First-principles data

ZrSiO4 (I41/amd), Li on Zr's site; r2SCAN with HSE06 band edges + a polaron self-interaction correction (remark: an unsure finite-size correction; a charge may not be stable; such peaks were too low in GaN); emission peak if radiative (electron capture at charge -2) 3.20 eV
hafnium silicate (I41/amd), Gd atom occupying a Hf lattice site (Gd_Hf); r2SCAN with HSE06 band edges + a polaron self-interaction correction (remark: such peaks were too low in GaN; this method missed its lab check on levels); emission peak if radiative (electron capture at charge 0) 5.32 eV
silicon carbodiimide nitride (Aea2), Mo atom occupying a C lattice site (Mo_C); r2SCAN with HSE06 band edges (remark: such peaks were too low in GaN); emission peak if radiative (hole capture at charge -1) 1.76 eV
alpha-quartz silica (P3221), P interstitial defect (P_i); r2SCAN with HSE06 band edges (remark: a lower state may be missing; such peaks were too low in GaN); emission peak if radiative (electron capture at charge +1) 1.51 eV
Aurivillius-phase strontium bismuth tantalate (Cmc21), Co interstitial defect (Co_i); r2SCAN with HSE06 band edges (remark: a lower state may be missing; such peaks were too low in GaN); emission peak if radiative (hole capture at charge +2) 1.19 eV
rhombohedral BaTiO3 (R3m), Fe on Ti's site; r2SCAN with HSE06 band edges (remark: such peaks were too low in GaN; this method missed its lab check on levels); emission peak if radiative (electron capture at charge +1) 1.47 eV
rhombohedral LaAlO3 (R-3c), interstitial Cl; r2SCAN with HSE06 band edges (remark: a lower state may be missing; not converged with the cell's size; the guest may have taken a host atom's site; such peaks were too low in GaN); emission peak if radiative (hole capture at charge -1) 1.13 eV
β-yttrium fluoride, Ca atom occupying an Y lattice site (Ca_Y); r2SCAN with HSE06 band edges + a polaron self-interaction correction (remark: such peaks were too low in GaN; this method missed its lab check on levels); emission peak if radiative (electron capture at charge 0) 5.40 eV
Mg3CdTe4 (P-43m), C atom occupying a Cd lattice site (C_Cd), chemically ordered alloy; r2SCAN+rVV10 with HSE06 band edges (remark: such peaks were too low in GaN); emission peak if radiative (electron capture at charge +1) 1.48 eV
luzonite Ga3AlAs4 (P-43m), C atom occupying an Al lattice site (C_Al), chemically ordered alloy; r2SCAN with HSE06 band edges (remark: a charge may not be stable; such peaks were too low in GaN; this method missed its lab check on levels); emission peak if radiative (hole capture at charge 0) 1.02 eV
CuAu-I GaAlAs2, Ni interstitial defect (Ni_i), chemically ordered alloy; r2SCAN with HSE06 band edges (remark: a lower state may be missing; such peaks were too low in GaN); emission peak if radiative (electron capture at charge +1) 1.28 eV
HZO (Cmmm), Pd atom occupying a Hf lattice site (Pd_Hf); r2SCAN with HSE06 band edges (remark: a charge may not be stable; such peaks were too low in GaN); emission peak if radiative (electron capture at charge -1) 1.47 eV
InAlP2 (P-4m2), W interstitial defect (W_i); r2SCAN with HSE06 band edges (remark: a lower state may be missing; such peaks were too low in GaN); emission peak if radiative (hole capture at charge 0) 1.07 eV
cubic cadmium telluride, Al interstitial defect (Al_i); r2SCAN+rVV10 with HSE06 band edges (remark: a lower state may be missing; a charge may not be stable; the guest may have taken a host atom's site; such peaks were too low in GaN); emission peak if radiative (hole capture at charge +1) 0.50 eV
Al4Sb3As (P-43m), K atom occupying an Al lattice site (K_Al), chemically ordered alloy; r2SCAN+rVV10 with HSE06 band edges (remark: such peaks were too low in GaN); emission peak if radiative (electron capture at charge 0) 0.55 eV
2H-molybdenum ditelluride, Fe interstitial defect (Fe_i); r2SCAN+rVV10 with HSE06 band edges (remark: a lower state may be missing; such peaks were too low in GaN); emission peak if radiative (hole capture at charge 0) 0.60 eV